ScAuSi (space group P-6m2) by r2SCAN => modulus of rigidity 74.0 GPa, Young's modulus 185 GPa, Poisson's ratio ν 0.25, ρ 8.46 g/cc, K 121 GPa, universal elastic anisotropy (A$_{U}$) 0.15
V2Fe21B6 (space group Fm-3m) by r2SCAN => local magnetic moment on V -1.78 μB, local magnetic moment on B -0.21 μB
rhombohedral NaMn(CN)$_{3}$ (space group R-3, No. 148) by HSE06 => computed bandgap energy 2.08 eV
monoclinic CsRbTlF$_{3}$ (space group P2$_{1}$/m, No. 11) by HSE06 => computed minimum direct energy gap 4.61 eV, computed SOC-corrected band gap 4.26 eV, computed smallest same-k valence-to-conduction gap with SOC 4.53 eV
C15 Laves phase BaRh$_{2}$ by r2SCAN => Rh–Rh nearest-neighbor distance 2.78 Å, nearest-neighbour Ba–Rh distance 3.26 Å
rhombohedral La$_{2}$ZnRuO$_{6}$ (space group R-3, No. 148) by r2SCAN => mean Bader atomic volume of lanthanum 17.6 Å3, mean Bader atomic volume of zinc 8.1 Å3, mean Bader atomic volume of ruthenium 10.3 Å3, mean Bader atomic volume of oxygen 11.7 Å3
tetragonal La$_{2}$Ag$_{2}$Sn (space group P4/mbm, No. 127) by r2SCAN => unscreened Drude plasma frequency ħω_p 3.18 eV, lowest of the three principal unscreened plasma energies 2.94 eV, position of the lowest plasmon resonance 11.25 eV, localised surface plasmon Q factor (−ε$_{1}$/ε$_{2}$) for 633 nm light 0.12, total solar absorptance of an opaque surface 43 %, visible light transmittance of a 10 nm film 28 %
hexagonal Zr$_{4}$ZnGaN$_{2}$ (space group P-6m2, No. 187) by r2SCAN => bulk modulus K 146 GPa
α-potassium bifluoride (space group I4/mcm, No. 140) by r2SCAN => E$_{hull}$ 0.0 meV/atom, E$_{coh}$ per atom 3.66 eV atom⁻¹, ρ 2.45 g/cc; vs experiment: density = 2.37 g/cm³ (α, relative density)
tetragonal Sr$_{4}$InP (space group P4/mmm, No. 123) by r2SCAN => reflectance trough wavelength 660 nm, reflectance at the dip 28 %
cubic TiCr$_{2}$Mn (space group F-43m, No. 216) by r2SCAN (remark: metallic, and in good metals electrons carry most of the heat) => ratio of bulk modulus to shear modulus 1.44, longitudinal sound velocity 5.37 km s⁻¹, transverse sound velocity 3.22 km s⁻¹, average acoustic velocity 3.57 km s⁻¹, Debye temperature T$_{D}$ 448 K, amorphous limit of the lattice thermal conductivity 1.2 W/m·K
rhombohedral La$_{2}$PdPt$_{6}$B (space group R-3m, No. 166) by r2SCAN => R at λ = 450 nm 46 %, R at λ = 550 nm 53 %, R at λ = 633 nm 55 %, R at λ = 650 nm 55 %
monoclinic MgWTe$_{3}$O$_{12}$ (space group P2, No. 3) by r²SCAN + spin-orbit coupling => VB spin splitting 12 meV, conduction-band spin splitting 12 meV, conduction-band spin-splitting constant α 0.19 eV Å
V3AuN (space group Imma, #74) by r2SCAN => (ρλ)_max (worst transport axis) 44.5 ×10⁻¹⁶ Ω m²
rhombohedral K$_{4}$CdF$_{6}$ (space group R-3c, No. 167) by r2SCAN => nearest-neighbour Cd–F distance 2.23 Å, nearest-neighbour K–F distance 2.61 Å
hexagonal Mg$_{5}$Ag$_{4}$ (space group P6$_{3}$/mcm, No. 193) by r2SCAN => mean Bader effective charge Q$_{B}$ of Mg 1.51 e, mean Bader effective charge Q$_{B}$ of Ag -1.88 e